Computed values

formula  case  theory  remark  result
Σ31 (7-32)[11-2] symmetric tilt grain boundary in bcc Ta  -  r2SCAN + Landauer transport  this method missed its lab check  specific resistance 0.643 fΩ m²; mean electron reflection probability 52.8 %; Landauer conductance per area 0.8210 ×10¹⁵ S/m²
gaseous MoCl4(OEt)  name: tetrachloro(ethoxo)molybdenum  ωB97M-V//ωB97X-D3(BJ)  -  change in the anion's energy on relaxing from the neutral's geometry -0.54 eV
clean Ru(0001)  bis(2,4-dimethylpentadienyl)ruthenium adsorbed on a full inhibitor layer of aniline (bound by aniline → C6H6N* + ½ H2; 1.9 per nm²), simulation cell cross-section 1.57 nm²  r2SCAN+rVV10  -  shortest distance from the molecule's H to the surface's Ru 2.58 Å; height of the precursor's Ru above the undisturbed layer's top heavy atom 3.0 Å; net Bader charge of the adsorbed molecule -0.03 e
gaseous SH  name: sulfanyl radical  CCSD(T)//ωB97X-D3(BJ)  -  adiabatic electron affinity 2.25 eV
cyclo[CH(SiH3)CHCHCHCH] adsorbed on Si-terminated C54-TiSi2(111)  -  detailed balance with unit sticking on r2SCAN+rVV10//rev-vdW-DF2  the same calculation in rev-vdW-DF2 missed its lab check on binding energies; some starts fell apart, so it may be short-lived  log10 of the desorption rate constant in s⁻¹ (200 °C) 10.3; log10 of the desorption rate constant in s⁻¹ (300 °C) 11.4; log10 of the desorption rate constant in s⁻¹ (400 °C) 12.2
amorphous In-Ga-Zn oxide (In:Ga:Zn = 3:1:1)  In atom (bonded to 6 O at 2.15 to 2.28 Å), defect-free, quenched sample 2  r2SCAN  such values missed their lab check, which had only other elements; a learned potential made the glass  quadrupole coupling C_Q of ¹¹⁵In -104 MHz; field-gradient asymmetry η 0.69
MoO2Br2 + SiH2I2 → MoO2BrI + SiH2BrI ligand-exchange transition state in the gas phase  on the singlet potential energy surface  ωB97X-D3(BJ)  -  Si-Br distance (forming bond) 2.45 Å; Si-Br Mayer bond order (forming bond) 0.71
product adduct in the gas-phase ligand-exchange reaction of WOCl4 with AlH3 to give WH(O)Cl3 and AlH2Cl  calculated as a singlet  ωB97X-D3(BJ)  -  entropy at 298 K and 1 bar relative to the separated reactants -136.1 J/(mol K); W-Al distance (additional bond between the two reactants) 3.04 Å; W-Al Mayer bond order (additional bond between the two reactants) 0.20; W-H distance (additional bond between the two reactants) 1.99 Å; W-H Mayer bond order (additional bond between the two reactants) 0.38; Cl-Al distance (additional bond between the two reactants) 2.27 Å